First-principles data

- alpha-stannous oxide, hydrogen interstitial next to oxygen-site nitrogen, charge 0, C1 but nearly Cs symmetry, local vibrational mode: the highest of 4, mainly a stretch of N-H: PBEsol at r2SCAN's lattice harmonic frequency ω 3188 1/cm
- OH-terminated α-cristobalite SiO2(101) with 4.9 single Si-OH groups per nm², band of the bend of OH bonded to Hf and Si (one mode per cell) at the reacting site after the step O-HfCl3* + H2O2 → O-HfCl2(OOH)* + HCl (earlier: HfCl4 binds at O-H and loses Cl as HCl), 1.6 nm² cell: r2SCAN+rVV10 (remark: such values missed their lab check in r2SCAN+rVV10; the product may have lower forms) harmonic frequency ω 1185 1/cm, vibrational wavenumber in the harmonic approximation with hydrogen exchanged for deuterium 893 1/cm
- hydrogen-terminated silicon (100)-(2×1) with one hydrogen atom at each end of every dimer, band of the Si-B stretch of BH bonded to B and Si (mixed with the motion of the slab's own bonds; one mode per cell) at the reacting site after the step Si-H* + B2H6 → Si-B2H5* + H2, 1.2 nm² cell: rev-vdW-DF2 (remark: the product may have lower forms) harmonic frequency ω 595 1/cm
- wurtzite gallium(III) nitride, gallium-site silicon next to gallium-site manganese, charge +1, Cs symmetry, local vibrational mode: the 7th highest of 8, in a phonon gap: r²SCAN (remark: its lab check passed, but had no case like this) harmonic frequency ω 393 1/cm, harmonic frequency with the defect's ²⁸Si replaced by ³⁰Si 387 1/cm